Calculated properties

Co1 Te2, sheet, both in-plane lattice constants changed by +1% | PBE | density of electronic states g(E) within roughly 0.2 eV on either side of the Fermi level: 0.731 states/eV per atom | elastic strain energy: 1.533 meV atom⁻¹ | average in-plane stress (tensile positive): 0.671 N/m
Ge1 Sc2 Se2 Te2 in Imm2, -2.4% axial strain in the [001] direction | PET-OMAD-S (machine-learned potential) | elastic strain energy: 6.448 meV atom⁻¹ | axial stress under uniaxial loading (tensile positive): -3.497 GPa
Ag1 Al3 Cu1 in P2/m, +1% axial strain in the [100] direction | PET-OMat-S (machine-learned potential) | elastic strain energy: 0.389 meV atom⁻¹ | axial stress under uniaxial loading (tensile positive): 0.768 GPa
Co3 Fe4 Pt1 in P4/mmm, constrained to the Fe4Co3Ni lattice | AM05 | calculated band gap: 0.00 eV